Task: estimate the SevenNet-l3i5 (machine-learned potential) result for NbTe₂ [No. 194] (remark: doubtful: it includes the strain energy of another functional's geometry).
Answer: enthalpy of formation -0.44 eV/atom

Q: What does LDA give for Tl2SbBi [P-4m2]?
A: The enthalpy of formation is 0.18 eV/atom.

Q: What does BEEF-vdW give for Pb₃Se₂Te [No. 10] (remark: doubtful: it includes the strain energy of another functional's geometry)?
A: The enthalpy of formation is -0.51 eV/atom.

Task: estimate the PBEsol result for Sr₂Pd₄Si₃ [No. 119].
Answer: enthalpy of formation -0.69 eV/atom

Q: What does r²SCAN give for ZrS₂ [No. 227]?
A: The enthalpy of formation is -1.80 eV/atom.
Experimentally, ZrS2 (trigonal, P-3m1) has a formation enthalpy of -569 kJ/mol.

Task: estimate the PBEsol result for Hf₄TeSe₃ [No. 1].
Answer: enthalpy of formation -1.10 eV/atom

Task: estimate the LAK result for Zn₆Sn [No. 166] (remark: doubtful: it includes the strain energy of another functional's geometry).
Answer: enthalpy of formation 0.19 eV/atom

Q: What does PBEsol give for Co₂Si₃ [No. 116]?
A: The enthalpy of formation is -0.43 eV/atom.

Q: What does BLYP give for LaNi₄Al [No. 65] (remark: doubtful: it includes the strain energy of another functional's geometry)?
A: The enthalpy of formation is -0.47 eV/atom.
Experiment gives LaNi4Al (P6/mmm) a formation enthalpy of -58.6 kcal/mol (aluminum solution calorimetry).

Q: What does r²SCAN give for Li₃NbS₂Se₂ [No. 35]?
A: The enthalpy of formation is -1.26 eV/atom.

Q: What does RPA@r²SCAN give for Li₂TlNbO₄ [No. 121]?
A: The enthalpy of formation is -2.16 eV/atom.

Q: What does mBEEF give for Cu2MnHfS4 [Fmm2] (remark: doubtful: it includes the strain energy of another functional's geometry)?
A: The enthalpy of formation is -0.92 eV/atom.

Task: estimate the r²SCAN+D3(BJ) result for C₆Cl₃F₃ [No. 15].
Answer: enthalpy of formation -0.55 eV/atom

Task: estimate the r²SCAN result for AgCu₈ [No. 148].
Answer: enthalpy of formation 0.05 eV/atom

Task: estimate the r²SCAN result for MgIrLi₂ [No. 123].
Answer: enthalpy of formation -0.06 eV/atom

Task: estimate the SevenNet-0 (machine-learned potential) result for Ru₇Ir [No. 139].
Answer: enthalpy of formation 0.01 eV/atom

Task: estimate the r²SCAN result for CaReSb₂ [No. 129].
Answer: enthalpy of formation -0.24 eV/atom

Q: What does PBEsol give for SnGeS₂ [No. 166]?
A: The enthalpy of formation is -0.35 eV/atom.

Task: estimate the MACE-MPA-0 (machine-learned potential) result for CsRbAgSb [No. 11].
Answer: enthalpy of formation -0.39 eV/atom

Q: What does SCAN give for NaIF [No. 139] (remark: doubtful: it includes the strain energy of another functional's geometry)?
A: The enthalpy of formation is -1.80 eV/atom.

Q: What does HSE06 give for CoRuAg₁₄ [No. 65] (remark: doubtful: it includes the strain energy of another functional's geometry)?
A: The enthalpy of formation is 0.16 eV/atom.

Task: estimate the mBEEF result for ZrWTi3C5 [R3m] (remark: doubtful: it includes the strain energy of another functional's geometry).
Answer: enthalpy of formation -0.72 eV/atom

Task: estimate the r²SCAN result for CuCd2GaS4 [Pmn21].
Answer: enthalpy of formation -0.74 eV/atom

Q: What does r²SCAN give for Sc₄CuAuAg₆ [No. 107]?
A: The enthalpy of formation is -0.37 eV/atom.